orthorhombic Tb₂FeSe₄ (Pnma), neutral terbium vacancy
functional: r²SCAN
remark: 4f moments left out
net moment change per monovacancy (ΔM_vac): 2.98 μB

orthorhombic K₃VSe₄ (P2₁2₁2₁)
functional: r2SCAN+rVV10
atomic volume: 30.9 Å3/atom

orthorhombic Hf₂ZrN (Cmmm), (010) slab
functional: r²SCAN
specific surface energy: 2.57 J/m²

Pb2HfO6 (Pbcn)
functional: DD-r2SCANH with spin-orbit coupling
difference between the lowest direct and fundamental band gaps (E_dir − E_g) in DD-r2SCANH: 0.05 eV

monoclinic Tl₂Ti₂O₅ (C2/m)
functional: r²SCAN
atomic volume: 16.2 Å3/atom

hexagonal ZrIrAl (P6₃/mcm)
functional: HSE
E_form: -1.05 eV atom⁻¹

Mg4GeS2 (Fd-3m), neutral S vacancy, S-rich
functional: r²SCAN
defect formation energy: 4.41 eV

trigonal Ba₃₅BeO₃₆ (P3m1)
functional: r2SCAN0
E_form: -2.72 eV atom⁻¹